With r²SCAN with semicore states, we obtain for an O atom (bonded to 2 Ga and 1 Zn at 1.82 to 1.91 Å) in amorphous gallium-zinc oxide (5:1 Ga:Zn) (sample 5, generated by quenching, no defect introduced) (remark: such values missed their lab check; a learned potential made the glass) a ¹⁷O QCC (C_Q) of 5.41 MHz.
Calculations on an O atom (bonded to 2 In and 2 Ga; 3.88 Å from the defect) at interstitial H (charge +1; as a hydroxyl; nearest metals Ga at 2.4 Å, In at 2.5 Å, In at 2.8 Å, In at 2.9 Å and In at 3.0 Å) in amorphous oxide with a metal composition of In:Ga:Zn = 3:2:1 with LAK on r²SCAN geometries (remark: such values missed their lab check; a learned potential made the glass) yield a ¹⁷O QCC (C_Q) of 1.92 MHz.
Calculations on an O atom (bonded to 2 In and 1 Ga; 3.97 Å from the defect) at interstitial H (charge +1; as a hydroxyl; nearest metals Ga at 2.5 Å, In at 2.6 Å, Ga at 2.6 Å, In at 2.7 Å and In at 2.9 Å) in amorphous indium-gallium oxide (1:2 In:Ga) with HSE06 on r²SCAN geometries (remark: such values missed their lab check; a learned potential made the glass) yield a ¹⁷O QCC (C_Q) of 3.74 MHz.
Calculations on an O atom (bonded to 3 Ga and 1 Zn; 3.02 Å from the defect) at an O vacancy (charge 0; the missing O was bonded to 3 Ga; nearest metals Ga at 1.5 Å, Ga at 1.9 Å, Ga at 2.2 Å, Ga at 3.1 Å and Zn at 3.4 Å) in amorphous gallium-zinc oxide (2:1 Ga:Zn) with LAK on r²SCAN geometries (remark: such values missed their lab check; a learned potential made the glass; includes a lasting rearrangement of the glass) yield a ¹⁷O QCC (C_Q) of -1.94 MHz.
With HSE06 on r²SCAN geometries, we obtain for an O atom (bonded to 1 In and 2 Ga; 3.01 Å from the defect) at an O vacancy holding one H (charge -1; as H on metal; the missing O was bonded to 3 In and 1 Ga; nearest metals In at 1.9 Å, Ga at 2.1 Å, In at 2.1 Å, In at 2.6 Å and In at 3.3 Å) in amorphous indium-gallium oxide (2:1 In:Ga) (remark: such values missed their lab check; a learned potential made the glass; the structure isn't a minimum in HSE06; it may ionize in a larger cell; metals trap two of the electrons, and in HSE06 such forms are almost never as stable as charge +1) a ¹⁷O QCC (C_Q) of 6.43 MHz.
With LAK on r²SCAN geometries, we obtain for an O atom (bonded to 4 Zn; 3.13 Å from the defect) at interstitial H (charge -1; as a hydroxyl; nearest metals Zn at 2.4 Å, Zn at 2.6 Å, Zn at 2.6 Å, Zn at 2.6 Å and Zn at 2.7 Å) in amorphous gallium-zinc oxide (1:2 Ga:Zn) (remark: such values missed their lab check; a learned potential made the glass; metals trap two of the electrons, and in HSE06 such forms are almost never as stable as charge +1; includes a lasting rearrangement of the glass) a ¹⁷O QCC (C_Q) of 1.37 MHz.
Calculations on an O atom (bonded to 3 In and 1 Zn at 2.00 to 2.28 Å) in amorphous In-Ga-Zn oxide (In:Ga:Zn = 5:1:6) (defect-free, quenched sample 5) with r²SCAN with semicore states (remark: such values missed their lab check; a learned potential made the glass; the sign means little, as η is near 1) yield a ¹⁷O QCC (C_Q) of 1.76 MHz.
Calculations on an O atom (bonded to 2 Ga and 1 Zn; 2.95 Å from the defect) at interstitial H (charge +1; as a hydroxyl; nearest metals Ga at 2.5 Å, In at 2.7 Å, In at 3.0 Å, Zn at 3.0 Å and Ga at 3.1 Å) in amorphous oxide with a metal composition of In:Ga:Zn = 1:2:1 with r²SCAN (remark: such values missed their lab check; a learned potential made the glass) yield a ¹⁷O QCC (C_Q) of 4.89 MHz and an asymmetry ηQ of the quadrupole coupling tensor of 0.89.
With r²SCAN, we obtain for an O atom (bonded to 2 In and 2 Zn; 3.65 Å from the defect) at an O vacancy holding two H (charge 0; as two H on metals; the missing O was bonded to 3 In and 1 Ga; nearest metals Ga at 1.9 Å, In at 2.3 Å, In at 2.4 Å, In at 2.8 Å and Zn at 3.3 Å) in low-density a-InGaZnO₄ (ρ = 5.53 g/cm³) (remark: such values missed their lab check; a learned potential made the glass; includes a lasting rearrangement of the glass) a ¹⁷O QCC (C_Q) of -1.93 MHz and an asymmetry ηQ of the quadrupole coupling tensor of 0.29.
Calculations on an O atom (bonded to 2 In and 1 Ga; 3.09 Å from the defect) at an O vacancy (charge +2; the missing O was bonded to 2 In and 1 Zn; nearest metals In at 2.3 Å, Zn at 2.4 Å, In at 2.6 Å, Zn at 2.9 Å and In at 3.1 Å) in amorphous In-Ga-Zn oxide (In:Ga:Zn = 4:1:1) with HSE06 on r²SCAN geometries (remark: such values missed their lab check; a learned potential made the glass) yield a ¹⁷O QCC (C_Q) of 5.10 MHz.
Calculations on an O atom (bonded to 3 In; 3.27 Å from the defect) at interstitial H (charge -1; as a hydroxyl; nearest metals In at 2.6 Å, In at 2.7 Å, In at 2.8 Å, In at 3.5 Å and In at 3.6 Å) in amorphous In2O3 with HSE06 on r²SCAN geometries (remark: such values missed their lab check; a learned potential made the glass; the structure isn't a minimum in HSE06; it may ionize in a larger cell; metals trap two of the electrons, and in HSE06 such forms are almost never as stable as charge +1; includes a lasting rearrangement of the glass) yield a ¹⁷O QCC (C_Q) of 4.59 MHz.
Calculations on an O atom (bonded to 3 Ga; 3.14 Å from the defect) at an O vacancy holding two H (charge +2; as one H on metal and a hydroxyl; the missing O was bonded to 3 Ga; nearest metals Ga at 1.8 Å, Ga at 1.8 Å, Ga at 2.3 Å, Ga at 2.9 Å and Ga at 3.3 Å) in amorphous Ga2O3 with LAK on r²SCAN geometries (remark: such values missed their lab check; a learned potential made the glass) yield a ¹⁷O QCC (C_Q) of 4.17 MHz.
Calculations on an O atom (bonded to 3 In and 1 Ga; 2.79 Å from the defect) at an O vacancy (charge +2; the missing O was bonded to 4 In; nearest metals In at 2.0 Å, In at 2.2 Å, In at 2.3 Å, In at 2.3 Å and Ga at 3.4 Å) in amorphous oxide with a metal composition of In:Ga:Zn = 10:1:1 with r²SCAN (remark: such values missed their lab check; a learned potential made the glass) yield a ¹⁷O QCC (C_Q) of -0.92 MHz and an asymmetry ηQ of the quadrupole coupling tensor of 0.77.
With r²SCAN, we obtain for an O atom (bonded to 2 In and 2 Zn; 2.77 Å from the defect) at an O vacancy with one H 2.2 Å away (charge -1; as H on metal; the missing O was bonded to 2 In and 1 Zn; the metals nearest to the vacant site are In at 1.6 Å, In at 1.8 Å, Zn at 2.3 Å, In at 3.2 Å and In at 3.3 Å) in amorphous In-Zn oxide (In:Zn = 1:1) (remark: such values missed their lab check; a learned potential made the glass; the structure isn't a minimum in HSE06; it may ionize in a larger cell; metals trap two of the electrons, and in HSE06 such forms are almost never as stable as charge +1) a ¹⁷O QCC (C_Q) of 2.76 MHz and an asymmetry ηQ of the quadrupole coupling tensor of 0.53.
With HSE06 on r²SCAN geometries, we obtain for an O atom (bonded to 3 In; 3.24 Å from the defect) at an O vacancy (charge 0; the missing O was bonded to 3 In and 1 Ga; nearest metals In at 1.6 Å, In at 2.0 Å, Ga at 2.4 Å, In at 2.4 Å and In at 3.7 Å) in amorphous indium-gallium oxide (1:1 In:Ga) (remark: such values missed their lab check; a learned potential made the glass) a ¹⁷O QCC (C_Q) of 5.48 MHz.
Calculations on an O atom (bonded to 3 Ga and 1 Zn; 2.70 Å from the defect) at interstitial H (charge +1; as a hydroxyl; nearest metals Ga at 2.4 Å, Zn at 2.6 Å, Zn at 2.6 Å, Ga at 2.8 Å and Zn at 3.1 Å) in amorphous oxide with a metal composition of In:Ga:Zn = 1:3:6 with r²SCAN (remark: such values missed their lab check; a learned potential made the glass) yield a ¹⁷O QCC (C_Q) of 3.03 MHz and an asymmetry ηQ of the quadrupole coupling tensor of 0.30.